Calculations on [Ag(C$_{3}$H$_{3}$N$_{2}$)$_{2}$]⁻ in aqueous solution (linear, singlet, ligand bound by 2 ring N; ligand, in any protonation state: imidazole) with ωB97M-V/SMD//B3LYP-D4 with no outer waters yield a highest occupied molecular orbital (HOMO) energy of -8.200 eV, a LUMO energy (may be a diffuse state) of 1.116 eV, a ΔG$_{solv}$ (implicit solvent) of -199.4 kJ mol⁻¹ and a dipole moment about the center of mass of 2.34 D.

With DFT-r2SCAN, we obtain for an In atom (bonded to 5 O and 1 H; to 7 O without the defect; 2.44 Å from the defect) at an O vacancy holding one H (charge +1; as H on metal; the missing O was bonded to 1 In and 2 Ga; nearest metals Ga at 1.9 Å, Ga at 2.5 Å, In at 2.6 Å, In at 2.9 Å and Ga at 3.6 Å) in amorphous indium gallium oxide with an atomic In:Ga ratio of 2:1 (remark: such values missed their lab check, which had only other elements; a learned potential made the glass) a quadrupole coupling constant C_Q of ¹¹⁵In of 249 MHz and a η$_{Q}$ of 0.69.

With ωB97M-V//r2SCAN+rVV10, we obtain for the ligand transfer F* + BCl3 → Cl* + BFCl2, which hands Cl to a top Y atom (originally bonded to 8 F) on YF$_{3}$(010) (surface area of 1.66 nm² per cell) (remark: not checked against measurements) a most strongly bound state energy found, relative to the isolated reactants of -1.63 eV and a ΔE$_{r}$ from the lowest-energy bound state found to the separated products of 1.10 eV.

With PW6B95-D3(BJ)//ωB97X-D3(BJ), we obtain for the reactant complex of the gas-phase protolysis RuOF4 + (CH3)3CNH2 → RuO((CH3)3CNH)F3 + HF (singlet) (remark: not checked against measurements) an enthalpy relative to the separated reactants at 298 K of -115.0 kJ mol⁻¹.

With optB86b-vdW on r2SCAN geometries, we obtain for Be migration by the vacancy mechanism in TiTaN2 (space group I41/amd) (an ordered alloy, on N's site, paired with a vacancy of N) (remark: the same calculation in r2SCAN missed its lab check; diffusion in real samples may be far faster) an E$_{a}$ for diffusion, equilibrium c$_{v}$, vs. N$_{2}$ of 4.45 eV.

Calculations on the reaction La-O + H2O → La-OH + H-O of one molecule with one La-O bond in amorphous phase of La$_{2}$Hf$_{2}$O$_{7}$ (at one 2.42 Å bond chosen for a low-lying TS, where the attacked La has 6 O neighbors and the leaving O has 1 Hf and 2 La, at 104° and 131° to the bond) with r2SCAN+rVV10 (remark: this method missed its lab check on reaction energies; a learned potential made the glass; other bonds change too; the search is unsure in glasses with a metal; the attacked bond doesn't fully break; the energy may include a settling of the glass) yield a ΔG of reaction at 25 °C, 1 bar per gas of -0.77 eV, a ΔG of reaction at 400 °C, 1 bar per gas of -0.13 eV and a ΔG of reaction at 900 °C, 1 bar per gas of 0.67 eV.

With DFT-r2SCAN, we obtain for a-In-Ga-Zn-O (In:Ga:Zn = 4:2:3) containing an O_i defect (where, in charge state 0, a peroxide bond joins an O lying 1.91 Å from Zn and 2.18 Å from In to an O lying 2.22, 2.28 and 2.31 Å from three In atoms, E$_{F}$ at the conduction band bottom, referenced to half the energy of O$_{2}$) (remark: a learned potential made the glass; not checked against measurements, and a related check on crystals missed; a single hole may be bound too weakly; one site in one model; a lower form of another sort isn't counted; the holes would rather be in the valence band) an E$_{f}$ (q = -1) of 0.05 eV.

With r2SCAN+rVV10 on rescaled rev-vdW-DF2 geometries, we obtain for the Nb_Mo defect 1.1 Å beneath the Si-terminated surface of tetragonal MoSi$_{2}$(112) (remark: the same calculation in rev-vdW-DF2 missed its lab check on pure metals) a formation energy of substitutional Nb on the Mo site (referenced to the elemental solids) of 0.02 eV and a segregation energy ΔE$_{seg}$ referenced to a like site 5.0 Å beneath the surface (negative values favour this site) of -0.29 eV.

Calculations on (111) cleavage with Zr replacing Co atoms at the fracture plane in CoSi$_{2}$ (space group Fm$\bar{3}$m, No. 225) (fluorite-type structure, 2.05 Zr per nm² (1 per 4 primitive surface cells), charge-neutral cell, cleaved between atomic planes 1.53 Å apart, Si-terminated on both sides) with DFT-r2SCAN yield a cohesive stress at a rigid separation of 0.25 Å of 24.3 GPa, a cohesive stress at a rigid separation of 0.45 Å of 28.2 GPa, a cohesive stress at a rigid separation of 0.65 Å of 25.6 GPa, a cohesive stress at a rigid separation of 0.9 Å of 19.4 GPa, a cohesive stress at a rigid separation of 1.4 Å of 7.90 GPa and a cohesive stress at a rigid separation of 2.2 Å of 2.15 GPa.

With PBEsol on r2SCAN+rVV10 geometries, we obtain for a freestanding ZrO$_{2}$ membrane with (100) faces and 6 cation layers, derived from the polar oIII polymorph (Pca2_1) (polar axis along c, 1×2 cell, no passivation, 2 Zr replaced by Lu with 1 vacant O site(s) per 51 Å² cell, dopants in the middle layers) (remark: not checked against measurements; the doped film is only metastable; includes a rearrangement of a face) a Lu dopant solution energy vs. bixbyite Lu$_{2}$O$_{3}$ taken in and monoclinic ZrO$_{2}$ expelled of 0.473 eV per Lu and an absolute change on doping in the vacuum-level difference between the two faces of 0.26 eV.

Calculations on TaO(C$_{6}$H$_{4}$O$_{2}$)(OH)$_{3}$²⁻ (aq) (octahedral, singlet, ligand bound by 2 phenolic O; ligand, in any protonation state: catecholate) with B3LYP-D4/C-PCM with no outer waters yield a shortest bond length from Ta to the ligand's phenolic O of 2.079 Å, a longest bond length from Ta to the ligand's phenolic O of 2.214 Å, a tantalum–oxo bond distance of 1.803 Å, a minimum Ta–OH bond distance of 2.008 Å and a maximum Ta–O bond length to a hydroxide ligand of 2.042 Å.

Calculations on the band of the Si-O stretch of OH bonded to Hf and Si (one mode per cell) at the reacting site after the step O-HfI3* + H2O → O-HfI2(OH)* + HI (earlier: HfI4 binds at O-H and loses I as HI) on α-cristobalite SiO$_{2}$(101) surface with 4.9 single silanol groups per nm² (in-plane cell area of 1.6 nm²) with r2SCAN+rVV10 (remark: such values missed their lab check in r2SCAN+rVV10; the product may have lower forms; less sure, as it couples to atoms that were held) yield a ν̃_harm of 820 1/cm and a harmonic wavenumber after deuteration (H → D) of 802 1/cm.

Calculations on an In atom (bonded to 5 O and 1 H; to 6 O without the defect; 1.94 Å from the defect) at interstitial H (charge -1; as H on metal; nearest metals In at 1.9 Å, In at 1.9 Å, In at 3.2 Å, In at 3.2 Å and In at 3.5 Å) in amorphous indium zinc oxide with an atomic In:Zn ratio of 5:1 with DFT-r2SCAN (remark: such values missed their lab check, which had only other elements; a learned potential made the glass; usually not the lowest form at this charge; includes a lasting rearrangement of the glass; the sign means little, as η is near 1) yield a quadrupole coupling constant C_Q of ¹¹⁵In of 244 MHz and a η$_{Q}$ of 0.91.

With transition-state theory on HSE06-D3(BJ)//r2SCAN+rVV10, we obtain for the etch step (*C)2(*CH)CH + HF(g) → (*C)(*CH)CHF + *CH (HF breaking the C-C back bond) on diamond(100)-(2×1), with one H on each dimer atom (1.01 nm² cell) (remark: r2SCAN+rVV10 missed its lab check on barriers) a decadic logarithm of the barrier-crossing frequency per vacant site in s⁻¹ from the gas at 1 Torr and 25 °C of -75.3, a decadic logarithm of the barrier-crossing frequency per vacant site in s⁻¹ from the gas at 1 Torr and 250 °C of -41.8, a decadic logarithm of the barrier-crossing frequency per vacant site in s⁻¹ from the gas at 1 Torr and 600 °C of -23.9 and a log base 10 of the per-second reaction rate constant of the adsorbed species at 25 °C of -69.0.

With rev-vdW-DF2, we obtain for the reaction Al(dmap)(CH3)* → Al(dmap)* + CH3* on Al/Cu-terminated η2-CuAl(001) (axes b < c < a) (dmap: 1-dimethylamino-2-propoxide) (remark: this method puts whole depositions too far uphill) a Δ$_{r}$E for separately adsorbed species of -0.08 eV.

Calculations on C on O's site next to Y on Zr's site in monoclinic ZrO2 (space group P21/c) (charge +3, at a 3-fold site of O, C1 symmetry, local vibrational mode: the 3rd highest of 3) with DFT-r2SCAN (remark: its lab check passed, but had no case like this) yield a ν$_{harm}$ of 859 1/cm and a harmonic wavenumber ν̃ with the defect's carbon-12 atom replaced by carbon-13 of 854 1/cm.

With DFT-r2SCAN, we obtain for a Zn atom (bonded to 5 O; to 4 O without the defect; 3.86 Å from the defect) at an O vacancy holding two H (charge 0; as two H on metals; the missing O was bonded to 2 In and 1 Zn; nearest metals Zn at 1.8 Å, In at 1.9 Å, In at 2.4 Å, In at 3.1 Å and Zn at 3.6 Å) in amorphous indium zinc oxide with an atomic In:Zn ratio of 1:2 (remark: such values missed their lab check; a learned potential made the glass) an electric quadrupole interaction constant C_Q(⁶⁷Zn) of -19.9 MHz and a η$_{Q}$ of 0.29.

Calculations on an N atom (bonded to 2 C, and to Ti of the surface) of intact adsorbed imidazole on hydroxylated (001) face of anatase-phase TiO$_{2}$ bearing 4.7 terminal OH groups per square nanometer (areal coverage of 0.78 per square nanometer) with r2SCAN ΔSCF on r2SCAN+rVV10 geometries (remark: the real surface's full reconstruction is left out) yield a N 1s core ionization energy (relative to the vacuum level of the surface with no adsorbate, calibrated using one experimental peak) of 405.00 eV.

Calculations on an N atom (bonded to 2 C and Hf) of intact adsorbed Hf(NMe2)4 on bare (11$\bar{2}$0) face of 4H-SiC (areal coverage of 0.93 per square nanometer) with PBEsol ΔSCF on r2SCAN+rVV10 geometries (remark: not checked against measurements; partly dissociated, with a bond stretched by over 18%) yield a N 1s CLS vs. the N site with one Hf and 2 C as bonded neighbours in gas-phase TDMAHf of 1.42 eV.

Calculations on an ordered monolayer of the phosphonic acid C4H11O3P (R-PO(OH)2 → RPO3* + H2, R = butyl) on bare (110) surface of NiAl (Γ = 3.46 molecules nm⁻², 2/cell) with optB88-vdW on rev-vdW-DF2 geometries (remark: this kind of calculation missed its lab check; such changes were mostly too negative; noisy by about 0.05 eV; the molecules pull a cation off the surface, and may etch it) yield a work function change upon coating of -1.73 eV.

With optB88-vdW//rev-vdW-DF2, we obtain for the reaction H2* + Cl* → HCl* + H* on Al-terminated Al3Ti(110) precovered with 11.4 Cl per nm² (in-plane cell area 1.4 nm²) (remark: the same calculation in rev-vdW-DF2 missed its lab check on clean surfaces' barriers; the surface itself rearranges; the layer rearranges into a lower form than its reference; an adsorbed state may be short-lived; the layer has a lower arrangement that the search missed; the barrier may be far too high, as the path may not begin at the reactant's lowest pose; the layer rearranges into a higher form than its reference, and a lower one may exist; may include a further rebuilding of the surface; a lower path, on which other bonds change too, may exist; a lower path may have been missed) an E$_{a}$,rev (from separately adsorbed products) of 2.63 eV.

Calculations on a complex of substitutional Hf on the Al site and substitutional Mg on the Al site in AlN (in the q = 0 charge state) with DFT-r2SCAN (remark: such values missed their lab check) yield an initial-state N 1s core-level binding energy shift relative to the pristine crystal for an atom 1.3 Å from the defect center of -0.13 eV, an initial-state N 1s core-level binding energy shift relative to the pristine crystal for an atom 2.0 Å from the defect center of -0.20 eV, an initial-state N 1s core-level binding-energy shift relative to the perfect crystal, averaged over 2 atoms 2.6 Å from the defect center of 0.27 eV, an initial-state N 1s core-level binding-energy shift relative to the perfect crystal, averaged over 2 atoms 3.1 Å from the defect center of -0.79 eV, an initial-state N 1s core-level binding energy shift relative to the pristine crystal for an atom 3.4 Å from the defect center of 0.47 eV and an initial-state N 1s core-level binding energy shift relative to the pristine crystal for an atom 4.3 Å from the defect center of 0.07 eV.

Calculations on a complex of substitutional Cl on the O site and substitutional Zr on the Al site in α-Al$_{2}$O$_{3}$ (space group R$\bar{3}$c, No. 167) (charge +1, spin 1/2, about C1 symmetry, nucleus: Zr with 5 O at 2.01 to 2.27 Å and 1 Cl at 2.39 Å, part of the defect and with the most spin) with DFT-HSE06 (remark: hardly checked against measurements for such a metal; much of the isotropic part may be the PAW potential's error; the isotropic part is numerically unsure by about 3 MHz; the orbital term is left out, and may be large; the isotropic part lacks core polarization) yield a ⁹¹Zr isotropic hyperfine coupling constant of 120 MHz.

Calculations on a Si dangling bond (backed by three O) near the interface of SiO2 on Si0.5Ge0.5(001) strained to Si (3.6 Å into the amorphous SiO2 from interface 2, total charge 0, reaction: Si-H + HF → Si-F + H2) with DFT-HSE06 (remark: one path at one site in one model; the reactants have a lower arrangement; not checked against measurements) yield a forward barrier height of 1.19 eV and an energy change of the reaction (products minus reactants) of -1.48 eV.

With HISS, we obtain for a near-interface O vacancy in a-Al$_{2}$O$_{3}$/β-Ga$_{2}$O$_{3}$($\bar{2}$01) (0.7 Å into the a-Al$_{2}$O$_{3}$ from interface 2) (remark: one site in one model; shallow levels aren't counted; a lower structure may be missing) a ground-state charge q at the p-type limit (E$_{F}$ = VBM) of β-Ga$_{2}$O$_{3}$ of 2 e and a favoured charge state q at E$_{F}$ = E$_{CBM}$ of β-Ga$_{2}$O$_{3}$ of 0.00 e.

Calculations on substitutional Re on the Si site in β-Si$_{3}$N$_{4}$ (charge +1, spin 1, about Cs symmetry, nucleus: Si with 4 N at 1.71 to 1.75 Å, 3.15 Å from the atom with the most spin) with DFT-HSE06 (remark: the isotropic part lacks core polarization) yield an isotropic HFCC of ²⁹Si of -9.77 MHz and a ²⁹Si anisotropic hyperfine parameter b (with A∥ = a + 2b) of -1.26 MHz.

With DFT-r2SCAN, we obtain for a complex of substitutional In on the Zn site and substitutional Na on the Zn site in ZnO (in the q = 0 charge state) a q$_{Bader}$(O) for one atom 1.3 Å from the defect center of -1.28 e, a q$_{Bader}$(O) for one atom 2.2 Å from the defect center of -1.30 e, an avg. Bader charge (2 O sites, 2.7 Å from defect center) of -1.27 e, a q$_{Bader}$(Zn) for one atom 2.9 Å from the defect center of 1.27 e, an avg. Bader charge (2 O sites, 3.3 Å from defect center) of -1.29 e and a q$_{Bader}$(O) for one atom 3.5 Å from the defect center of -1.27 e.

Calculations on a Zn atom (bonded to 4 O; 2.35 Å from the defect) at interstitial H (charge +1; as a hydroxyl; nearest metals Zn at 2.4 Å, Ga at 2.4 Å, In at 2.6 Å, In at 2.6 Å and In at 2.7 Å) in amorphous In-Ga-Zn oxide (In:Ga:Zn = 1:2:1) with DFT-r2SCAN (remark: such values missed their lab check; a learned potential made the glass) yield an electric quadrupole interaction constant C_Q(⁶⁷Zn) of 24.8 MHz and a η$_{Q}$ of 0.35.

With ωB97X-D3(BJ), we obtain for the gas-phase protolysis Ti(CH3)2Cp2 + HCOOH → Ti(HCOO)(CH3)Cp2 + CH4 a d(Ti-C) for the reacting bond of reactant 1 of 2.14 Å, a first-reactant Mayer bond order for the Ti–C bond that undergoes reaction of 1.11, a q$_{Hirshfeld}$(Ti) in the first reactant of 0.34 e, a H–O interatomic distance for the bond undergoing reaction in the second reactant of 0.97 Å and a Mayer's bond order for the reacting hydrogen-oxygen bond in the second-listed reactant of 0.95.

Calculations on Cr on Ga's site in CuAu-I ordered InGaAs2 (space group P-4m2) (net spin 3 μB at charge 0 and 4 μB at charge -1) with HSE06 + one-dimensional multiphonon theory (remark: from an extrapolated curve; other routes probably dominate; such values missed their lab check badly, and real capture can be far faster) yield a hole trapping cross-section at 300 K, direct multiphonon mechanism, trap charge -1 before capture of 7e-15 cm², a hole trapping cross-section at 150 K, direct multiphonon mechanism, trap charge -1 before capture of 1.3e-15 cm², a hole trapping cross-section at 450 K, direct multiphonon mechanism, trap charge -1 before capture of 1.4e-14 cm², a nonradiative hole capture coefficient at 300 K, direct multiphonon emission, for a centre initially in charge state -1 of 1.2e-07 cm³/s and a thermal activation energy of σ$_{p}$ near 300 K, hole capture by the defect in charge state -1 of 0.05 eV.

Calculations on a complex of substitutional Ca on the Ga site and substitutional Sn on the Ga site in beta-Ga$_{2}$O$_{3}$ (space group C2/m, No. 12) (charge 0, on the Ga site with 6 O at 1.94 to 2.07 Å, atom: O with 2 Ga at 1.87 to 2.07 Å, 1 Sn at 2.07 Å and 1 Ca at 2.30 Å, 2.1 Å from the defect) with DFT-r2SCAN yield an O Bader charge q (ground state) of -1.33 e and a change in O Bader charge relative to the perfect crystal of -0.02 e.

With DFT-PBEsol, we obtain for Mn diffusion along the Σ9 (111)/(-1-15)[1-10] asymmetric tilt grain boundary in fcc Cu (remark: the same calculation in r2SCAN missed its lab check) a substitutional Mn energy relative to the most stable Mn site there of 0.00 eV.